DFT results

SiSn(100) [No. 44], H-terminated 6.3 Å slab | revPBE+D3(BJ) | calculated electronic band gap 1.5 eV
Nb(111), 6.6 Å thick layer | rev-vdW-DF2 | DOS near E<sub>F</sub> (about ±0.2 eV) 0.942 states/eV per atom
CdBe<sub>4</sub>S<sub>3</sub>Se<sub>2</sub>(11-20) [No. 160], 3.6 Å thick layer | HSE06 | calculated lowest direct band-gap energy E<sub>dir</sub> 4.252 eV
Cu<sub>3</sub>Ni(111) [No. 221], 6.1 Å thick layer | PBE (remark: doubtful) | DOS near E<sub>F</sub> (about ±0.2 eV) 0.483 states/eV per atom
AlRe<sub>3</sub> [No. 225] | PBE | average volume per atom 15 A^3/atom
galena (PbS) [No. 225], (001) face, 14.8 Å thick layer | PBEsol | ionization energy 4.3 eV; vs measured: PbS (Fm-3m): ionisation energy 5 eV (photoemission threshold)
AgFeAs [No. 129] | LDA | E<sub>form</sub> -0.1 eV atom⁻¹
EuAl2Si2 [P-3m1], (11-20) surface, 4.2 Å film | PET-OMat-S (machine-learned potential) | E<sub>surf</sub> 0.8 J/m2